DFT results

Task: estimate the HSE result for schiavinatoite (NbBO₄).
Answer: magnetic moment 0.00 μB/atom

Q: What does GGA-PBEsol give for Li3Ti4O9 (C2/m)?
A: The magnetic moment is 0.00 μB/atom.